DFT results

atomic F adsorbed on W(110) was studied in optB88-vdW//rev-vdW-DF2 (remark: the same calculation in rev-vdW-DF2 missed its lab check), where its adsorption energy (negative if bound) equals -5.06 eV and its formation energy (against HF(g) and H2(g)) equals -1.27 eV.
Within HSE06-D3//r²SCAN+rVV10, MeSH adsorbed on bare Cu2O(111) (coverage 0.81 per nm², intact) (remark: not checked against measurements) is found to have an adsorption energy (negative if bound) of -1.69 eV.
AlMe2Cl adsorbed on bare anatase TiO2(101) (adsorbed without dissociation, 0.86/nm²) was studied in rev-vdW-DF2//r²SCAN+rVV10 (remark: not checked against measurements; counts from the monomer, though the vapour can be largely dimers), where its adsorption energy (negative if bound) equals -1.81 eV.
Within RPBE-D3//r²SCAN+rVV10, SiMe3Cl adsorbed on a free monolayer of WSe2 (coverage 0.66 per nm², intact) (remark: not checked against measurements) is found to have an adsorption energy (negative if bound) of -0.46 eV.
OH adsorbate on a bare m-HfO₂(1̄11) slab (adsorbed without dissociation, 0.76/nm²) was studied in ωB97M-V//r²SCAN+rVV10 (remark: not checked against measurements), where its adsorption energy (negative if bound) equals -1.93 eV.
Within r²SCAN+rVV10, SiMeCl3 adsorbed on bare Cu(111) (adsorbed without dissociation, 1.14/nm²) (remark: this method missed its lab check; at best metastable, as a reacted form is lower in r2SCAN+rVV10) is found to have an adsorption energy (negative if bound) of -0.53 eV.
Within RPBE//rev-vdW-DF2, atomic Cl adsorbed on Si-terminated C54-TiSi2(111) precovered with 3.7 N(CH3)2 per nm² (slab area 1.36 × 10⁻¹⁴ cm² per cell) (remark: the same calculation in rev-vdW-DF2 missed its lab check on clean surfaces) is found to have an adsorption energy (negative if bound) of -2.86 eV and a change in adsorption energy from the clean surface (positive if weaker) of 0.01 eV.
atomic Br adsorbed on Al-terminated γ-TiAl(110) was studied in r²SCAN+rVV10//rev-vdW-DF2 (remark: the same calculation in rev-vdW-DF2 missed its lab check; the slab's lower magnetic state isn't used), where its adsorption energy (negative if bound) equals -3.16 eV and its formation energy (against HBr(g) and H2(g)) equals -1.47 eV.
H₂S on clean Ta(110) (adsorbed without dissociation, 0.81/nm²) was studied in r²SCAN+rVV10 (remark: this method missed its lab check; at best metastable, as a reacted form is lower in r2SCAN+rVV10), where its adsorption energy (negative if bound) equals -1.37 eV.
Within r²SCAN+rVV10//rev-vdW-DF2, Al(N(CH3)2)Cl2 adsorbed on Al/Ni-terminated NiAl(110) (remark: the same calculation in rev-vdW-DF2 missed its lab check) is found to have an adsorption energy (negative if bound) of -2.35 eV and a formation energy (against Al(s), CH4(g), NH3(g), HCl(g) and H2(g)) of -2.73 eV.
SiCl₄ on the bare (101̄0) surface of wurtzite ZnO (adsorbed without dissociation, 0.75/nm²) was studied in HSE06-D3//r²SCAN+rVV10 (remark: not checked against measurements; at best metastable, as a reacted form is lower in r2SCAN+rVV10), where its adsorption energy (negative if bound) equals -0.78 eV.
NH3 adsorbed on bare rutile SnO2(110) (coverage 0.78 per nm², intact) was studied in HSE06-D3//r²SCAN+rVV10 (remark: depends on the slab's thickness), where its adsorption energy (negative if bound) equals -1.96 eV.
NO adsorbed on the Si-terminated NiSi₂(111) surface was studied in rev-vdW-DF2 (remark: this method missed its lab check; the surface itself rearranges), where its adsorption energy (negative if bound) equals -1.63 eV and its formation energy (against NH3(g), H2O(g) and H2(g)) equals 2.58 eV.
adsorbed Br atom on HfN(100) with mixed Hf–N termination was studied in optB88-vdW//rev-vdW-DF2 (remark: the same calculation in rev-vdW-DF2 missed its lab check; the program warned about an electronic state), where its adsorption energy (negative if bound) equals -4.35 eV and its formation energy (against HBr(g) and H2(g)) equals -2.72 eV.
SiH₃F on the silicon-terminated PtSi(011) surface, Miller index referred to axes b < a < c was studied in RPBE//rev-vdW-DF2 (remark: the same calculation in rev-vdW-DF2 missed its lab check), where its adsorption energy (negative if bound) equals 0.13 eV and its formation energy (against HF(g), SiH4(g) and H2(g)) equals -0.84 eV.
C2H2 adsorbed on Si-terminated NbSi2(10-12) was studied in optB88-vdW//rev-vdW-DF2 (remark: the same calculation in rev-vdW-DF2 missed its lab check), where its adsorption energy (negative if bound) equals -2.61 eV and its formation energy (against CH4(g) and H2(g)) equals 1.82 eV.
Within rev-vdW-DF2//r²SCAN+rVV10, SiMe3Cl adsorbed on a free monolayer of h-BN (coverage 0.74 per nm², intact) (remark: not checked against measurements) is found to have an adsorption energy (negative if bound) of -0.34 eV.
Within HSE06-D3//r²SCAN+rVV10, Hf(NEtMe)4 adsorbed on bare α-quartz SiO2(0001), closed by siloxane bridges (adsorbed without dissociation, 0.70/nm²) (remark: not checked against measurements) is found to have an adsorption energy (negative if bound) of -0.93 eV.
dicobalt hexacarbonyl tert-butylacetylene adsorbed on a free monolayer of MoS2 (coverage 0.72 per nm², intact) was studied in HSE06-D3//r²SCAN+rVV10 (remark: not checked against measurements), where its adsorption energy (negative if bound) equals -1.12 eV.
Within r²SCAN+rVV10, InMe3 adsorbed on amorphous Si3N4 with 4.3 NH2 and 4.3 NH per nm² (adsorbed without dissociation, 0.86/nm²) (remark: not checked against measurements; one small patch, and a learned potential made the glass; the surface is metastable, as it has a lower form; at best metastable, as a reacted form is lower in r2SCAN+rVV10) is found to have an adsorption energy (negative if bound) of -1.26 eV.
Within r²SCAN+rVV10, SiMe3(OH) adsorbed on fluorinated α-Al2O3(0001), with 15.3 bridging F per nm² (coverage 0.73 per nm², intact) (remark: not checked against measurements) is found to have an adsorption energy (negative if bound) of -0.37 eV.
Within rev-vdW-DF2, CH3CH2CH3 adsorbed on Rh(211) (remark: this method missed its lab check) is found to have an adsorption energy (negative if bound) of -0.52 eV and a formation energy (against CH4(g) and H2(g)) of 0.81 eV.
CF4 adsorbed on Ru(0001), with a quarter layer of O in hcp hollows (2×2) (coverage 0.99 per nm², intact) was studied in rev-vdW-DF2 (remark: not checked against measurements), where its adsorption energy (negative if bound) equals -0.19 eV.
Within RPBE, MeOH adsorbed on bare TiN(111), ending in Ti (coverage 1.08 per nm², intact) (remark: the same calculation in r2SCAN+rVV10 missed its lab check; the slab's magnetism is unchecked; at best metastable, as a reacted form is lower in r2SCAN+rVV10) is found to have an adsorption energy (negative if bound) of -0.38 eV.